DFT results

Q: What does ωB97M-V//r²SCAN+rVV10 give for tricarbonyl(trimethylenemethane)ruthenium adsorbed on a full inhibitor layer of trimethoxy(propyl)silane (bound by Si(nPr)(OMe)3 + H* → SiC5H13O2* + CH4O; 2.8 per nm²) on OH-terminated amorphous SiO2 (4.1 OH nm⁻²) (supercell area of 1.45 nm²) (remark: not checked against measurements; one patch of a glass that a learned potential made; the slab has a lower form)?
A: The molecular E_ads, negative for exothermic adsorption is -0.50 eV.

Q: What does optB88-vdW//r²SCAN+rVV10 give for tetrakis(ethylmethylamido)hafnium adsorbed on a full inhibitor layer of acetic acid (bound by AcOH → C2H3O2* + ½ H2; 7.6 per nm²) on bare Ru(0001) surface (supercell area of 1.57 nm²) (remark: not checked against measurements; the inhibitors move aside, over an unknown barrier)?
A: The molecular E_ads, negative for exothermic adsorption is -0.92 eV.

Q: What does r²SCAN+rVV10 give for MoO2Cl2 adsorbed on a full inhibitor layer of aniline (bound by aniline → C6H6N* + ½ H2; 4.5 per nm²), less one molecule per cell, on pristine TiN(100) (supercell area of 1.78 nm²) (remark: not checked against measurements)?
A: The molecular E_ads, negative for exothermic adsorption is -3.96 eV.

Q: What does optB88-vdW//r²SCAN+rVV10 give for MoCl5 adsorbed on a full inhibitor layer of trimethoxy(propyl)silane (bound by Si(nPr)(OMe)3 → SiC5H13O2* + CH2O* + ½ H2; 2.0 per nm²) on bare W(110) (1.48 nm² cell) (remark: not checked against measurements; the reference layer relaxed to a lower form)?
A: The molecular E_ads, negative for exothermic adsorption is -2.49 eV.

Task: estimate the HSE06-D3(BJ)//r²SCAN+rVV10 result for butanal adsorbed on β-Si3N4(0001) slab carrying 6.0 OH and 6.0 NH surface groups per nm² (supercell area of 1.50 nm²) (remark: not checked against measurements; the slab has a lower form).
Answer: molecular E_ads, negative for exothermic adsorption -0.75 eV